DFT results

At the r2SCAN + spin-orbit coupling level, In(SO4)(OH) [C2/c] shows a valence spin splitting of 0.00 meV, a valence spin splitting coefficient α of 0.00 eV Å, a conduction spin splitting of 0.00 meV and a conduction spin splitting coefficient α of 0.00 eV Å.
According to r2SCAN + spin-orbit coupling, strontium cyanate [R3c, rhombohedral] has a valence spin splitting of 0.00 meV and a conduction spin splitting of 0.00 meV.
According to r2SCAN + spin-orbit coupling, Tl3Mg2PaS6 [C2/m] has a valence spin splitting of 0.00 meV, a valence spin splitting coefficient α of 0.00 eV Å, a conduction spin splitting of 0.00 meV and a conduction spin splitting coefficient α of 0.00 eV Å.
According to r2SCAN + spin-orbit coupling, lithiowodginite (Ta3LiO8) has a valence spin splitting of 0.00 meV, a valence spin splitting coefficient α of 0.00 eV Å, a conduction spin splitting of 0.00 meV and a conduction spin splitting coefficient α of 0.00 eV Å.
According to r2SCAN + spin-orbit coupling, SrAgTlF6 [P4_2nm, tetragonal] has a valence spin splitting of 0.00 meV and a conduction spin splitting of 0.00 meV.
At the r2SCAN + spin-orbit coupling level, Ce2LiRb3S6 [C2/m, monoclinic] shows a valence spin splitting of 0.00 meV, a valence spin splitting coefficient α of 0.00 eV Å, a conduction spin splitting of 0.00 meV and a conduction spin splitting coefficient α of 0.00 eV Å.
At the r2SCAN + spin-orbit coupling level, InBa3P3 [Pnma, orthorhombic] shows a valence spin splitting of 0.00 meV, a valence spin splitting coefficient α of 0.00 eV Å, a conduction spin splitting of 0.00 meV and a conduction spin splitting coefficient α of 0.00 eV Å.
At the r2SCAN + spin-orbit coupling level, ZnHgTe2 [Cm, monoclinic] shows a valence spin splitting of 0.00 meV, a valence spin splitting coefficient α of 0.34 eV Å, a conduction spin splitting of 0.00 meV and a conduction spin splitting coefficient α of 0.20 eV Å.
At the r2SCAN + spin-orbit coupling level, C19H14Cl2O3 [P21] shows a valence spin splitting of 0.00 meV and a conduction spin splitting of 0.00 meV.
According to r2SCAN + spin-orbit coupling, ZnCN2 [R-3m] has a valence spin splitting of 0.00 meV, a valence spin splitting coefficient α of 0.00 eV Å, a conduction spin splitting of 0.00 meV and a conduction spin splitting coefficient α of 0.00 eV Å.
At the r2SCAN + spin-orbit coupling level, C12H13IN2O4 [P2_1, monoclinic] shows a valence spin splitting of 0.00 meV and a conduction spin splitting of 0.00 meV.
At the r2SCAN + spin-orbit coupling level, RhBaF5 [P2_12_12_1, orthorhombic] shows a valence spin splitting of 68 meV and a conduction spin splitting of 0.00 meV.
According to r2SCAN + spin-orbit coupling, NbNaKOF5 [P4/nmm, tetragonal] has a valence spin splitting of 0.00 meV, a valence spin splitting coefficient α of 0.00 eV Å, a conduction spin splitting of 0.00 meV and a conduction spin splitting coefficient α of 0.00 eV Å.
According to r2SCAN + spin-orbit coupling, C18H8F2S2 [P2_1/c, monoclinic] has a valence spin splitting of 0.00 meV, a valence spin splitting coefficient α of 0.00 eV Å, a conduction spin splitting of 0.00 meV and a conduction spin splitting coefficient α of 0.00 eV Å.
At the r2SCAN + spin-orbit coupling level, barium molybdate [C2/m, monoclinic] shows a valence spin splitting of 0.00 meV, a valence spin splitting coefficient α of 0.00 eV Å, a conduction spin splitting of 0.00 meV and a conduction spin splitting coefficient α of 0.00 eV Å.
According to r2SCAN + spin-orbit coupling, C2H8NO6P [P21/c] has a valence spin splitting of 0.00 meV, a valence spin splitting coefficient α of 0.00 eV Å, a conduction spin splitting of 0.00 meV and a conduction spin splitting coefficient α of 0.00 eV Å.
According to r2SCAN + spin-orbit coupling, Mg2LiAtO6 [R3, rhombohedral] has a valence spin splitting of 1 meV and a conduction spin splitting of 0.00 meV.
According to r2SCAN + spin-orbit coupling, ZnRa2TeO6 [Fm-3m, cubic] has a valence spin splitting of 0.00 meV, a valence spin splitting coefficient α of 0.00 eV Å, a conduction spin splitting of 0.00 meV and a conduction spin splitting coefficient α of 0.00 eV Å.
According to r2SCAN + spin-orbit coupling, Sr3Sc2Ge3O12 [Ia-3d] has a valence spin splitting of 0.00 meV, a valence spin splitting coefficient α of 0.00 eV Å, a conduction spin splitting of 0.00 meV and a conduction spin splitting coefficient α of 0.00 eV Å.
At the r2SCAN + spin-orbit coupling level, AcAgCs2Cl6 [Fm-3m, cubic] shows a valence spin splitting of 0.00 meV, a valence spin splitting coefficient α of 0.00 eV Å, a conduction spin splitting of 0.00 meV and a conduction spin splitting coefficient α of 0.00 eV Å.
According to r2SCAN + spin-orbit coupling, PbAg2SeS [I4cm, tetragonal] has a valence spin splitting of 20 meV, a valence spin splitting coefficient α of 0.68 eV Å, a conduction spin splitting of 150 meV and a conduction spin splitting coefficient α of 2.1 eV Å.
According to r2SCAN + spin-orbit coupling, La3BiO4Se3 [Amm2] has a valence spin splitting of 11 meV, a valence spin splitting coefficient α of 0.26 eV Å, a conduction spin splitting of 160 meV and a conduction spin splitting coefficient α of 1.0 eV Å.
According to r2SCAN + spin-orbit coupling, C8H9N3O2S2 [P-1] has a valence spin splitting of 0.00 meV, a valence spin splitting coefficient α of 0.00 eV Å, a conduction spin splitting of 0.00 meV and a conduction spin splitting coefficient α of 0.00 eV Å.
At the r2SCAN + spin-orbit coupling level, Tl3BSe3 [P2_1/m, monoclinic] shows a valence spin splitting of 0.00 meV, a valence spin splitting coefficient α of 0.00 eV Å, a conduction spin splitting of 0.00 meV and a conduction spin splitting coefficient α of 0.00 eV Å.
According to r2SCAN + spin-orbit coupling, Ba4N2ClF [R-3m, rhombohedral] has a valence spin splitting of 0.00 meV, a valence spin splitting coefficient α of 0.00 eV Å, a conduction spin splitting of 0.00 meV and a conduction spin splitting coefficient α of 0.00 eV Å.
At the r2SCAN + spin-orbit coupling level, BiY3Na4O8 [R-3m, rhombohedral] shows a valence spin splitting of 0.00 meV, a valence spin splitting coefficient α of 0.00 eV Å, a conduction spin splitting of 0.00 meV and a conduction spin splitting coefficient α of 0.00 eV Å.
At the r2SCAN + spin-orbit coupling level, Sr2MgWO6 [I4/m] shows a valence spin splitting of 0.00 meV, a valence spin splitting coefficient α of 0.00 eV Å, a conduction spin splitting of 0.00 meV and a conduction spin splitting coefficient α of 0.00 eV Å.
At the r2SCAN + spin-orbit coupling level, BaCF [C2/m, monoclinic] shows a valence spin splitting of 0.00 meV, a valence spin splitting coefficient α of 0.00 eV Å, a conduction spin splitting of 0.00 meV and a conduction spin splitting coefficient α of 0.00 eV Å.
According to r2SCAN + spin-orbit coupling, La3CI5 [P-1] has a valence spin splitting of 0.00 meV, a valence spin splitting coefficient α of 0.00 eV Å, a conduction spin splitting of 0.00 meV and a conduction spin splitting coefficient α of 0.00 eV Å.
At the r2SCAN + spin-orbit coupling level, ZrCuCsSeS2 [Cmcm, orthorhombic] shows a valence spin splitting of 0.00 meV, a valence spin splitting coefficient α of 0.00 eV Å, a conduction spin splitting of 0.00 meV and a conduction spin splitting coefficient α of 0.00 eV Å.
According to r2SCAN + spin-orbit coupling, Na2CsSbCl6 [R3, rhombohedral] has a valence spin splitting of 12 meV, a conduction split off energy of 0.55 eV, a conduction spin splitting of 22 meV and a conduction spin splitting coefficient α of 0.20 eV Å.
According to r2SCAN + spin-orbit coupling, CuKTeBr6 [C2, monoclinic] has a valence spin splitting of 16 meV and a conduction spin splitting of 250 meV.